DFT results

rutile GeO2 (P42/mnm), Hg on Ge's site, charge 0, spin 1, about D2h symmetry, nucleus: Ge with 6 O at 1.87 to 1.89 Å, 3.47 Å from the atom with the most spin, mean of 4 alike by DFT-HSE06 (remark: the isotropic part lacks core polarization) → germanium-73 hyperfine tensor eigenvalue closest to zero 1.68 MHz, ⁷³Ge principal hyperfine coupling constant of intermediate magnitude 1.91 MHz, ⁷³Ge A-tensor eigenvalue of largest magnitude 1.96 MHz
zinc-blende SiGe (F-43m), Fe on Si's site, an ordered alloy, charge -2, spin 2, about Td symmetry, nucleus: Ge with 4 Si at 2.40 Å, 8.21 Å from the atom with the most spin, mean of 24 alike by DFT-HSE06 (remark: the isotropic part lacks core polarization) → germanium-73 hyperfine tensor eigenvalue closest to zero 0.95 MHz, ⁷³Ge principal hyperfine coupling constant of intermediate magnitude 0.98 MHz, ⁷³Ge A-tensor eigenvalue of largest magnitude 0.99 MHz